Simulation summary

We ran ωB97M-V/C-PCM//B3LYP-D4 on the aqueous cleavage of the Ga-O bond of [Ga(OH)3-OSi(OH)3]⁻ (a cluster model of a silicate of Ga) by H2O2 (keeping its O-O bond) (explicit solvation by 3 further H2O, 1 mol dm⁻³ etchant, mechanism in which the metal first coordinates the new ligand) (remark: this method missed its lab check; the metal has fewer neighbors than in many solids, so may react far more easily than its film; the metal may hold too few waters; ωB97M-V's barriers on metals are below measured ones; forms with a further bridge, which can be much lower, were left out) and found that its Gibbs free energy barrier at 25 °C (largest rise from the reactants or any preceding minimum) is 69.1 kJ mol⁻¹ and its log10 of the Eyring rate constant per bond (s⁻¹) at 25 °C and 1 M etchant is 0.7.
When the aqueous cleavage of the Si-O bond of SiF2-O in the ring SiF2O(SiH2O)3 (a cluster model of SiO2) by OH⁻ (with 3 extra explicit water molecules and 1 M etchant, via an associative route) is calculated with r2SCAN-D4/SMD//B3LYP-D4 (remark: this method missed its lab check), the Gibbs free energy barrier at 25 °C (largest rise from the reactants or any preceding minimum) is 55.6 kJ mol⁻¹ and the log10 of the Eyring rate constant per bond (s⁻¹) at 25 °C and 1 M etchant is 3.1.
When the aqueous cleavage of the Ga-O bond of Ga(OH)2(H2O)-OGa(OH)2(H2O) (a cluster model of Ga2O3) by HF with H3O⁺ (3 further explicit waters, etchant at 1 mol/L, its parts already together, a path on which the metal first binds the new group) is calculated with ωB97M-V/C-PCM//B3LYP-D4 (remark: this method missed its lab check; the metal has fewer neighbors than in many solids, so may react far more easily than its film; the metal may hold too few waters; ωB97M-V's barriers on metals are below measured ones; forms with a further bridge, which can be much lower, were left out), the Gibbs free energy barrier at 25 °C (largest rise from the reactants or any preceding minimum) is 60.8 kJ mol⁻¹ and the log10 of the per-bond transition state theory rate in s⁻¹ at 25 °C with 1 M preformed etchant complex is 2.1.
We ran LC-ωPBE-D3(BJ)/SMD//B3LYP-D4 on the aqueous cleavage of the Si-N bond of Si(NH2)3-NHSi(OH)3 (a cluster model of silicon nitride) by HF (3 further explicit waters, etchant at 1 mol/L, associative path) (remark: this method missed its lab check; probably overstates the barrier, as another protonated group would leave first; ωB97M-V's Si-N barriers are far below those from measured etch rates) and found that its Gibbs free energy barrier at 25 °C (largest rise from the reactants or any preceding minimum) is 36.4 kJ mol⁻¹ and its log10 of the Eyring rate constant per bond (s⁻¹) at 25 °C and 1 M etchant is 6.4.
We ran PBE0-D3(BJ)/SMD//B3LYP-D4 on the cleavage of the Si–O bond by H₃PO₄ in water for the Si(OSiH₃)₃-OSiH₃ cluster model of SiO₂ (with 3 extra explicit water molecules and 1 M etchant, via an associative route) (remark: this method missed its lab check) and found that its Gibbs free energy barrier at 25 °C (largest rise from the reactants or any preceding minimum) is 77.6 kJ mol⁻¹ and its log10 of the Eyring rate constant per bond (s⁻¹) at 25 °C and 1 M etchant is -0.8.
We ran ωB97M-V/C-PCM//B3LYP-D4 on the aqueous cleavage of the Ge-O bond of Ge(OH)3-OSiH3 (a cluster model of SiGe's oxide) by acetic acid (with 3 extra explicit water molecules and 1 M etchant, via an associative route) (remark: this method missed its lab check) and found that its Gibbs free energy barrier at 25 °C (largest rise from the reactants or any preceding minimum) is 73.7 kJ mol⁻¹ and its log10 of the Eyring rate constant per bond (s⁻¹) at 25 °C and 1 M etchant is -0.1.
When the aqueous cleavage of the Si-O bond of Si(OSi(OH)3)2F-OSi(OH)3 (a cluster model of SiO2) by water (helped by H3PO4) (with 3 extra explicit water molecules and 1 M etchant, via an associative route) is calculated with LC-ωPBE-D3(BJ)/SMD//B3LYP-D4 (remark: this method missed its lab check), the Gibbs free energy barrier at 25 °C (largest rise from the reactants or any preceding minimum) is 64.5 kJ mol⁻¹ and the log10 of the Eyring rate constant per bond (s⁻¹) at 25 °C and 1 M etchant is 1.5.
We ran DLPNO-CCSD(T)/CBS//B3LYP-D4 plus ωB97M-V/SMD solvation on the aqueous cleavage of the Si-Si bond of SiH2(OH)-SiH2CH3 (a cluster model of carbon-doped silicon) by HF2⁻ (3 further explicit waters, etchant at 1 mol/L, associative path) (remark: this method missed its lab check) and found that its Gibbs free energy barrier at 25 °C (largest rise from the reactants or any preceding minimum) is 99.6 kJ mol⁻¹ and its log10 of the Eyring rate constant per bond (s⁻¹) at 25 °C and 1 M etchant is -4.7.
When the cleavage of the Zr–O bond by HCl in water for the Zr(OH)₃-OZr(OH)₃ cluster model of ZrO₂ (pathway with the new ligand coordinating to the metal first, 3 additional explicit waters, preformed etchant complex at 1 mol/L) is calculated with ωB97M-V/C-PCM//B3LYP-D4 (remark: this method missed its lab check; the metal has fewer neighbors than in many solids, so may react far more easily than its film; the metal may hold too few waters; ωB97M-V's barriers on metals are below measured ones; forms with a further bridge, which can be much lower, were left out), the Gibbs free energy barrier at 25 °C (largest rise from the reactants or any preceding minimum) is 60.3 kJ mol⁻¹ and the log10 of the per-bond transition state theory rate in s⁻¹ at 25 °C with 1 M preformed etchant complex is 2.2.
When Si–H bond cleavage by H2O in the Si(GeH₃)₂(OH)–H cluster model of SiGe in aqueous solution (direct mechanism in pure water, no adduct, 3 extra explicit H2O, alternative to the lowest-energy path found) is calculated with r2SCAN-D4/SMD//B3LYP-D4 (remark: this method missed its lab check), the Gibbs free energy barrier at 25 °C (largest rise from the reactants or any preceding minimum) is 87.6 kJ mol⁻¹.
When the wet-chemical oxidation of the silicon–germanium bond in Si(GeH₃)₂F–GeH₃ (SiGe cluster model) by aqueous peracetic acid (multistep oxidation in 1 M etchant with 3 extra explicit solvent waters) is calculated with ωB97M-V/C-PCM//B3LYP-D4 (remark: this method missed its lab check; ωB97M-V's barriers for Ge and SiGe are far above those from measured etch rates), the Gibbs free energy barrier at 25 °C (largest rise from the reactants or any preceding minimum) is 91.2 kJ mol⁻¹ and the log10 of the Eyring rate constant per bond (s⁻¹) at 25 °C and 1 M etchant is -3.2.
We ran ωB97M-V/C-PCM//B3LYP-D4 on Si-C bond breaking by aqueous F⁻/NH₄⁺ etchant in the Si(OH)₃-CH₃ cluster model of low-k carbon-doped oxide (3 further explicit waters, etchant at 1 mol/L, its parts already together, an alternative to the lowest path found, dissociative path) (remark: this method missed its lab check; rough, as a constrained structure stands in for a saddle) and found that its Gibbs free energy barrier at 25 °C (largest rise from the reactants or any preceding minimum) is 197.2 kJ mol⁻¹.
We ran ωB97M-V/C-PCM//B3LYP-D4 on the aqueous cleavage of the Si-O bond of Si(OH)3-OSi(OH)3 (a cluster model of SiO2) by acid hydrolysis with H3O⁺ (3 further explicit waters, etchant at 1 mol/L, an alternative to the lowest path found, associative path) (remark: this method missed its lab check; probably too high, as the hydronium must stay beside the bond) and found that its Gibbs free energy barrier at 25 °C (largest rise from the reactants or any preceding minimum) is 89.3 kJ mol⁻¹.
When the aqueous Si(OH)₃-NHBH₂ + HF + H₃O⁺ reaction (Si–N cleavage, SiBN cluster model) (associative reaction path, 1 M etchant as a preformed complex, 3 added explicit waters) is calculated with PBE0-D3(BJ)/SMD//B3LYP-D4 (remark: this method missed its lab check; ωB97M-V's Si-N barriers are far below those from measured etch rates), the Gibbs free energy barrier at 25 °C (largest rise from the reactants or any preceding minimum) is 64.4 kJ mol⁻¹ and the log10 of the per-bond transition state theory rate in s⁻¹ at 25 °C with 1 M preformed etchant complex is 1.5.
We ran ωB97M-V/C-PCM//B3LYP-D4 on the cleavage of the Si–N bond of Si(OH)₂-NH in cyclic Si(OH)₂NH(SiH₂NH)₃, a cluster model for silicon nitride, by aqueous OH⁻ (with 3 extra explicit water molecules and 1 M etchant, via an associative route) (remark: this method missed its lab check; ωB97M-V's Si-N barriers are far below those from measured etch rates) and found that its Gibbs free energy barrier at 25 °C (largest rise from the reactants or any preceding minimum) is 67.3 kJ mol⁻¹ and its log10 of the Eyring rate constant per bond (s⁻¹) at 25 °C and 1 M etchant is 1.0.
We ran LC-ωPBE-D3(BJ)/SMD//B3LYP-D4 on the aqueous cleavage of the Si-Si bond of SiH2(OH)-Si(SiH3)2GeH3 (a cluster model of SiGe) by OH⁻ (3 further explicit waters, etchant at 1 mol/L, associative path) (remark: this method missed its lab check) and found that its Gibbs free energy barrier at 25 °C (largest rise from the reactants or any preceding minimum) is 58.7 kJ mol⁻¹ and its log10 of the Eyring rate constant per bond (s⁻¹) at 25 °C and 1 M etchant is 2.5.
We ran ωB97M-V/SMD//B3LYP-D4 on HF₂⁻ attack in water that opens the SiF₂O(SiH₂O) ring (a cluster mimicking strained SiO₂) at the Si–O bond of SiF₂-O (extra explicit waters: 3, etchant: 1 M, mechanism: associative, path: alternative to the lowest found) (remark: this method missed its lab check; rough, as a constrained structure stands in for a saddle) and found that its Gibbs free energy barrier at 25 °C (largest rise from the reactants or any preceding minimum) is 32.3 kJ mol⁻¹.
We ran ωB97M-V/C-PCM//B3LYP-D4 on wet-chemical oxidation of the Ge-H bond in Ge(GeH₃)₂F-H (cluster model for Ge) with an aqueous H₂O₂ solution (explicit solvation by 3 further H2O, 1 mol/L etchant, a pathway other than the lowest identified, oxidation proceeding in one step) (remark: this method missed its lab check; probably too high, as this functional overestimates saddles with a long O-O bond; ωB97M-V's barriers for Ge and SiGe are far above those from measured etch rates) and found that its Gibbs free energy barrier at 25 °C (largest rise from the reactants or any preceding minimum) is 174.8 kJ mol⁻¹.
When the aqueous oxidation of the Si-Si bond of Si(SiH3)(NH2)(OH)-SiH3 (a cluster model of silicon with nitrogen) by H2O2 (3 further explicit waters, etchant at 1 mol/L, multistep oxidation) is calculated with ωB97M-V/SMD//B3LYP-D4 (remark: this method missed its lab check), the Gibbs free energy barrier at 25 °C (largest rise from the reactants or any preceding minimum) is 68.9 kJ mol⁻¹, the log10 of the Eyring rate constant per bond (s⁻¹) at 25 °C and 1 M etchant is 0.7 and the log_10 of the second-order transition-state theory rate constant per bond in M⁻¹ s⁻¹ (25 °C, dilute limit) is 0.7.
We ran LC-ωPBE-D3(BJ)/SMD//B3LYP-D4 on Si-N bond scission by aqueous H₃PO₄ in Si(NH₂)₃-NHSi(NH₂)₃ (a model cluster for Si3N4) (with 3 extra explicit water molecules and 1 M etchant, via an associative route) (remark: this method missed its lab check; probably overstates the barrier, as another protonated group would leave first; ωB97M-V's Si-N barriers are far below those from measured etch rates) and found that its Gibbs free energy barrier at 25 °C (largest rise from the reactants or any preceding minimum) is 26.3 kJ mol⁻¹ and its log10 of the Eyring rate constant per bond (s⁻¹) at 25 °C and 1 M etchant is 8.2.
We ran ωB97M-V/C-PCM//B3LYP-D4 on Si-N bond breaking by HF(aq) in a cluster model of polysilazane or H-rich silicon nitride (SiH₂(NH₂)-NHSiH₃) (extra explicit waters: 3, etchant: 1 M, mechanism: associative, path: alternative to the lowest found) (remark: this method missed its lab check; ωB97M-V's Si-N barriers are far below those from measured etch rates) and found that its Gibbs free energy barrier at 25 °C (largest rise from the reactants or any preceding minimum) is 76.4 kJ mol⁻¹.
When the aqueous cleavage of the Ge-O bond of GeF3-OGe(OH)3 (a cluster model of GeO2) by F⁻ (3 further explicit waters, etchant at 1 mol/L, associative path) is calculated with ωB97M-V/SMD//B3LYP-D4 (remark: this method missed its lab check), the Gibbs free energy barrier at 25 °C (largest rise from the reactants or any preceding minimum) is 36.5 kJ mol⁻¹ and the log10 of the Eyring rate constant per bond (s⁻¹) at 25 °C and 1 M etchant is 6.4.
When Sn-N cleavage by aqueous OH⁻ etchant on surface-oxidized Sn nitride (surface cluster model Sn(OH)₃-NHSn(OH)₃) (hydrolysis reaction, 3 additional explicit waters, etchant concentration 1 mol/L) is calculated with LC-ωPBE-D3(BJ)/SMD//B3LYP-D4 (remark: this method missed its lab check; the metal has fewer neighbors than in many solids, so may react far more easily than its film; the metal may hold too few waters; ωB97M-V's barriers on metals are below measured ones; forms with a further bridge, which can be much lower, were left out), the Gibbs free energy barrier at 25 °C (largest rise from the reactants or any preceding minimum) is 54.3 kJ mol⁻¹ and the log10 of the Eyring rate constant per bond (s⁻¹) at 25 °C and 1 M etchant is 3.3.
When the aqueous cleavage of the Si-O bond of Si(OH)F2-OH by HF with H3O⁺ (3 further explicit waters, etchant at 1 mol/L, its parts already together, an alternative to the lowest path found, associative path) is calculated with LC-ωPBE-D3(BJ)/SMD//B3LYP-D4 (remark: this method missed its lab check), the Gibbs free energy barrier at 25 °C (largest rise from the reactants or any preceding minimum) is 52.5 kJ mol⁻¹.